DFT results

α-cristobalite SiO2(101) surface with 4.9 single silanol groups per nm², band of the scissor of CH2 bonded to two C (mixed with the antisymmetric deformation of CH3 bonded to O; antisymmetric deformation of CH3 bonded to C; 2 modes per cell) at the reacting site after the step O-H* + Si(nPr)(OMe)3 → O-Si(nPr)(OMe)2* + MeOH, supercell cross-section 1.6 nm² | r2SCAN+rVV10 (remark: the product may have lower forms) | band composition (share of the assigned motion) 37 %